Computed values

1. hexagonal magnesium diboride, iron-for-magnesium substitution, site fraction 1/8: r2SCAN density of states within about 0.4 eV of the Fermi level 0.237 states/eV per atom
2. Si4TaTi (space group Amm2, orthorhombic), germanium-for-silicon substitution (site 3 of 4), 12.5% Ge substitution: PBEsol density of states within about 0.4 eV of the Fermi level 0.418 states/eV per atom
3. hexagonal close-packed magnesium, neutral vacancy, 36-atom host supercell: r²SCAN+rVV10 density of states within about 0.4 eV of the Fermi level 0.369 states/eV per atom
4. NiAs-type aluminum phosphide (space group P63/mmc, hexagonal), carbon-for-phosphorus substitution, 1-in-36 doping, with -0.5% equibiaxial strain parallel to (0001): PBEsol (remark: doubtful) density of states within about 0.4 eV of the Fermi level 0.190 states/eV per atom
5. TiVCo2Si2 (space group Pmn21), neutral Ti-on-V antisite, 24-atom cell: r2SCAN density of states within about 0.4 eV of the Fermi level 0.687 states/eV per atom
6. NbS3SeSn (space group Cm, monoclinic), antimony-for-sulfur substitution (site 5 of 6), site fraction 1/18: r²SCAN+D3(BJ) density of states within about 0.4 eV of the Fermi level 0.268 states/eV per atom
7. PtPdTe2S2 (space group Pm): LDA density of states within about 0.4 eV of the Fermi level 0.369 states/eV per atom
8. AgCsF3 (space group I4/mcm, tetragonal): r²SCAN+SOC density of states within about 0.4 eV of the Fermi level 0.254 states/eV per atom